Computed values

Crystal & Symmetry & Case & Theory & Atomic volume [Å3/atom] \\
\hline
MgHg$_2$S$_3$ & Cm & atomic ordering with Cm symmetry & DFT-LDA & 23.9 \\